First-principles data

cubic InCoFeTi (No. 216) by DFT-PBEsol -> C44 100.5 GPa, Poisson's ratio (Voigt–Reuss–Hill average) 0.286, speed of sound (longitudinal, polycrystalline) 6.038 km/s, transverse wave speed c_T in a polycrystalline solid 3.304 km/s, elastic Debye temperature θ_D 462.9 K
tetragonal InScY2N4 (No. 123) by DFT-r2SCAN -> E_f -1.48 eV per atom